DFT results

PBEsol gives B2 RuAl (structure optimized with r2SCAN) a product ρλ of resistivity and mean free path (constant mean free path) of 5.56 ×10⁻¹⁶ Ω m².

HSE06 gives Sr4In2N [I4_1/amd] (structure optimized with r2SCAN) a product ρλ of resistivity and mean free path (constant mean free path, along a) of 30.7 ×10⁻¹⁶ Ω m², a product ρλ of resistivity and mean free path (constant mean free path, along c) of 159 ×10⁻¹⁶ Ω m² and a product ρλ of resistivity and mean free path (constant mean free path, from the conductivity's mean over directions) of 42.0 ×10⁻¹⁶ Ω m².

LAK predicts that LuIrGe [Pnma] (structure optimized with r2SCAN, axes chosen so that c > a > b) has a product ρλ of resistivity and mean free path (constant mean free path, along a) of 47.8 ×10⁻¹⁶ Ω m², a product ρλ of resistivity and mean free path (constant mean free path, along b) of 29.7 ×10⁻¹⁶ Ω m², a product ρλ of resistivity and mean free path (constant mean free path, along c) of 34.3 ×10⁻¹⁶ Ω m² and a product ρλ of resistivity and mean free path (constant mean free path, from the conductivity's mean over directions) of 35.8 ×10⁻¹⁶ Ω m².

PBEsol predicts that WNiP [P-62m] (structure optimized with r2SCAN) has a product ρλ of resistivity and mean free path (constant mean free path, along a) of 15.5 ×10⁻¹⁶ Ω m², a product ρλ of resistivity and mean free path (constant mean free path, along c) of 15.7 ×10⁻¹⁶ Ω m² and a product ρλ of resistivity and mean free path (constant mean free path, from the conductivity's mean over directions) of 15.5 ×10⁻¹⁶ Ω m².